{"compound": "FeB₂O₄", "space_group": "C2/c", "method": "r²SCAN", "heat of formation [eV atom⁻¹]": -2.20}
{"compound": "ZrSeCl", "space_group": "Pmmn", "method": "r2SCAN+rVV10", "heat of formation [eV atom⁻¹]": -1.82}
{"compound": "V₂Ca₄O₉", "space_group": "P3̄c1", "method": "r²SCAN", "heat of formation [eV atom⁻¹]": -2.98}
{"compound": "InIrLu₂", "space_group": "Fm3̄m", "method": "r²SCAN", "heat of formation [eV atom⁻¹]": -0.68}
{"compound": "K2NaAlAs2", "space_group": "Ibam", "method": "r²SCAN", "heat of formation [eV atom⁻¹]": -0.73}
{"compound": "La₂SbO₂", "space_group": "I4/mmm", "method": "r²SCAN", "heat of formation [eV atom⁻¹]": -2.95}
{"compound": "Mo3Mn3B8", "space_group": "Pmm2", "method": "r²SCAN", "heat of formation [eV atom⁻¹]": -0.37}
{"compound": "LiGdCu2As2", "space_group": "P-3m1", "method": "r²SCAN", "heat of formation [eV atom⁻¹]": -0.82}